## gas-phase formation of W(NH2)3Br2 and HBr from W(NH2)2Br3 and NH3 by protonolysis
CCSD(T)//ωB97X-D3(BJ) results
remark: the same calculation in ωB97M-V missed its lab check on transition metals' reaction enthalpies; strong spin-orbit coupling is left out
enthalpy of reaction at 298 K: 27.9 kJ/mol

## metathesis reaction HfI4 + SiH(CH3)3 → HfHI3 + SiI(CH3)3 in the gas phase
PBE0-D3(BJ)//ωB97X-D3(BJ) results
remark: not checked against measurements
enthalpy of reaction at 298 K: 90.7 kJ/mol

## the gas-phase oxidative addition MoHCp(CO)2 + HCl → MoH2CpCl(CO)2
ωB97M-V//ωB97X-D3(BJ) results
remark: this method missed its lab check on transition metals' reaction enthalpies
enthalpy of reaction at 298 K: -128.8 kJ/mol
ΔrG(100 °C, 1 bar): -74.2 kJ/mol
ΔrG(200 °C, 1 bar): -59.5 kJ/mol
ΔrG(300 °C, 1 bar): -44.8 kJ/mol
ΔrG(400 °C, 1 bar): -30.2 kJ/mol

## metathesis reaction GeH4 + AlI3 → GeH3I + AlHI2 in the gas phase
ωB97M-V//ωB97X-D3(BJ) results
remark: not checked against measurements
enthalpy of reaction at 298 K: 62.3 kJ/mol
ΔrG(100 °C, 1 bar): 52.2 kJ/mol
ΔrG(200 °C, 1 bar): 48.9 kJ/mol
ΔrG(300 °C, 1 bar): 45.4 kJ/mol
ΔrG(400 °C, 1 bar): 41.8 kJ/mol

## gas-phase oxidative addition MoHCp(CO)2 + HI → MoH2CpI(CO)2
r2SCAN-D4//ωB97X-D3(BJ) results
remark: the same calculation in ωB97M-V missed its lab check on transition metals' reaction enthalpies
enthalpy of reaction at 298 K: -159.3 kJ/mol

## gas-phase formation of Hf(CH3CH2O)I3 and HI from HfI4 and CH3CH2OH by protonolysis
r2SCAN-D4//ωB97X-D3(BJ) results
remark: the same calculation in ωB97M-V missed its lab check on transition metals' reaction enthalpies
enthalpy of reaction at 298 K: -29.4 kJ/mol

## the gas-phase protolysis WBr5 + HCOOH → W(HCOO)Br4 + HBr
ωB97M-V//ωB97X-D3(BJ) (ωB97X-V for some structures) results
remark: this method missed its lab check on transition metals' reaction enthalpies; strong spin-orbit coupling is left out
enthalpy of reaction at 298 K: -21.3 kJ/mol
ΔrG(100 °C, 1 bar): -9.3 kJ/mol
ΔrG(200 °C, 1 bar): -6.4 kJ/mol
ΔrG(300 °C, 1 bar): -3.7 kJ/mol
ΔrG(400 °C, 1 bar): -1.1 kJ/mol

## gas-phase protolysis Ru(CH3)Cp(CO)2 + CH3OH → Ru(CH3O)(CH3)(CO)2 + CpH
PBE0-D3(BJ)//ωB97X-D3(BJ) results
remark: the same calculation in ωB97M-V missed its lab check on transition metals' reaction enthalpies
enthalpy of reaction at 298 K: 168.4 kJ/mol

## gas-phase oxidative-addition pathway from Ru(CO)3 + SiHCl3 to RuH(SiCl3)(CO)3
CCSD(T)//ωB97X-D3(BJ) results
remark: the same calculation in ωB97M-V missed its lab check on transition metals' reaction enthalpies
enthalpy of reaction at 298 K: -186.5 kJ/mol

## gas-phase oxidative addition Cu(acac) + N2H4 → Cu(acac)(NH2)2, acac: acetylacetonate
PW6B95-D3(BJ)//ωB97X-D3(BJ) results
remark: the same calculation in ωB97M-V missed its lab check on transition metals' reaction enthalpies
enthalpy of reaction at 298 K: -37.2 kJ/mol

## gas-phase abstraction Rh(EtCp)(cod) + OH → Rh(cyclo[C(CHCH3)CHCHCHCH])(cod) + H2O, cod: 1,5-cyclooctadiene
ωB97M-V//ωB97X-D3(BJ) results
remark: this method missed its lab check on transition metals' reaction enthalpies
enthalpy of reaction at 298 K: -117.2 kJ/mol
ΔrG(100 °C, 1 bar): -123.8 kJ/mol
ΔrG(200 °C, 1 bar): -125.4 kJ/mol
ΔrG(300 °C, 1 bar): -127.1 kJ/mol
ΔrG(400 °C, 1 bar): -128.8 kJ/mol

## metathesis reaction TaH(CH3O)4 + SiH4 → TaH2(CH3O)3 + SiH3OCH3 in the gas phase
r2SCAN-D4//ωB97X-D3(BJ) results
remark: not checked against measurements
enthalpy of reaction at 298 K: 70.8 kJ/mol

## gas-phase ligand exchange ScCp2Cl + GeH4 → ScHCp2 + GeH3Cl
PW6B95-D3(BJ)//ωB97X-D3(BJ) results
remark: not checked against measurements
enthalpy of reaction at 298 K: 152.6 kJ/mol

## the gas-phase insertion SiHCl3 + GeH2 → GeH3SiCl3
r2SCAN-D4//ωB97X-D3(BJ) results
enthalpy of reaction at 298 K: -193.7 kJ/mol

## the gas-phase ligand exchange ScHCl2 + BH3 → ScH2Cl + BH2Cl
CCSD(T)//ωB97X-D3(BJ) results
remark: not checked against measurements
enthalpy of reaction at 298 K: 133.9 kJ/mol

## gas-phase formation of Mo(NH2)3F3 and HF from Mo(NH2)2F4 and NH3 by protonolysis
PW6B95-D3(BJ)//ωB97X-D3(BJ) results
remark: the same calculation in ωB97M-V missed its lab check on transition metals' reaction enthalpies
enthalpy of reaction at 298 K: 31.0 kJ/mol

## gas-phase abstraction by H from Ta(N(CH3)2)5, giving Ta(CH3NCH2)(N(CH3)2)4 + H2
ωB97M-V//ωB97X-D3(BJ) results
remark: this method missed its lab check on transition metals' reaction enthalpies
enthalpy of reaction at 298 K: -66.3 kJ/mol
ΔrG(100 °C, 1 bar): -78.1 kJ/mol
ΔrG(200 °C, 1 bar): -81.6 kJ/mol
ΔrG(300 °C, 1 bar): -85.2 kJ/mol
ΔrG(400 °C, 1 bar): -88.9 kJ/mol

## the gas-phase ligand exchange InCl3 + Al(N(CH3)2)3 → In(N(CH3)2)Cl2 + Al(N(CH3)2)2Cl
r2SCAN-D4//ωB97X-D3(BJ) results
remark: not checked against measurements
enthalpy of reaction at 298 K: 4.6 kJ/mol

## gas-phase protolysis WH2Cp2 + PH3 → WH2(PH2)Cp + CpH
PW6B95-D3(BJ)//ωB97X-D3(BJ) results
remark: the same calculation in ωB97M-V missed its lab check on transition metals' reaction enthalpies
enthalpy of reaction at 298 K: 241.6 kJ/mol

## gas-phase formation of Si(OH)4 and HCl from SiCl(OH)3 and H2O by protonolysis
CCSD(T)//ωB97X-D3(BJ) results
enthalpy of reaction at 298 K: -18.8 kJ/mol

## gas-phase formation of TaBrCl4 and HCl from TaCl5 and HBr by protonolysis
CCSD(T)//ωB97X-D3(BJ) results
remark: the same calculation in ωB97M-V missed its lab check on transition metals' reaction enthalpies
enthalpy of reaction at 298 K: -0.6 kJ/mol

## gas-phase oxygen transfer Ru(CH3)Cp(CO) + N2O → RuO(CH3)Cp(CO) + N2
PW6B95-D3(BJ)//ωB97X-D3(BJ) results
remark: the same calculation in ωB97M-V missed its lab check on transition metals' reaction enthalpies
enthalpy of reaction at 298 K: -137.1 kJ/mol

## Ir(acac)(CO)2 + GeH4 → IrH(CO)2 + GeH3OC(CH3)(CHC(CH3)(O)) (ligand exchange, gas phase), acac: acetylacetonate
PW6B95-D3(BJ)//ωB97X-D3(BJ) results
remark: not checked against measurements
enthalpy of reaction at 298 K: 199.8 kJ/mol

## the gas-phase abstraction IrH(CO)4 + O → Ir(CO)4 + OH
ωB97M-V//ωB97X-D3(BJ) results
remark: this method missed its lab check on transition metals' reaction enthalpies; strong spin-orbit coupling is left out
enthalpy of reaction at 298 K: -117.1 kJ/mol
ΔrG(100 °C, 1 bar): -125.3 kJ/mol
ΔrG(200 °C, 1 bar): -127.4 kJ/mol
ΔrG(300 °C, 1 bar): -129.5 kJ/mol
ΔrG(400 °C, 1 bar): -131.5 kJ/mol